{"formula": "Hf2Fe3Sn", "sg": "P63/mmc, No. 194", "xc": "r²SCAN", "volume [Å³/atom]": 16.0}
{"formula": "Cr13Mn3", "sg": "Amm2, No. 38", "xc": "r²SCAN", "volume [Å³/atom]": 13.4}
{"formula": "Ti12Ga3Sb", "sg": "Pmmm, No. 47", "xc": "r²SCAN", "volume [Å³/atom]": 16.7}
{"formula": "La2Ir3ZnP4", "sg": "P-4m2, No. 115", "xc": "r²SCAN", "volume [Å³/atom]": 17.3}
{"formula": "Rb2Mg3NbF12", "sg": "R-3m, No. 166", "xc": "r²SCAN", "volume [Å³/atom]": 15.5}
{"formula": "Fe4Co", "sg": "Fmmm, No. 69", "xc": "r²SCAN", "volume [Å³/atom]": 11.5}
{"formula": "Ti5MoSn2", "sg": "I4/mmm", "xc": "r²SCAN", "volume [Å³/atom]": 17.6}
{"formula": "Rb2AcBiSe4", "sg": "P2/m, No. 10", "xc": "r²SCAN+rVV10", "volume [Å³/atom]": 33.8}
{"formula": "C28H24N4O14S6", "sg": "P-1, No. 2", "xc": "r²SCAN+rVV10", "volume [Å³/atom]": 10.3}
{"formula": "CaMg2Ga2", "sg": "I4/mmm, No. 139", "xc": "r²SCAN", "volume [Å³/atom]": 22.5}
{"formula": "CaIrPtGe2", "sg": "P4/nmm", "xc": "r²SCAN", "volume [Å³/atom]": 18.3}
{"formula": "TlMgVBr6", "sg": "C2, No. 5", "xc": "r²SCAN+U+rVV10", "volume [Å³/atom]": 31.1}
{"formula": "In2WO6", "sg": "P2/c, No. 13", "xc": "r²SCAN", "volume [Å³/atom]": 12.1}
{"formula": "Gd2Pt4ZnSi3", "sg": "P-4m2", "xc": "r²SCAN", "volume [Å³/atom]": 17.6}
{"formula": "YScCu2", "sg": "P4/mmm, No. 123", "xc": "r²SCAN", "volume [Å³/atom]": 18.8}
{"formula": "Y8PtIn2", "sg": "C2/m", "xc": "r²SCAN", "volume [Å³/atom]": 28.8}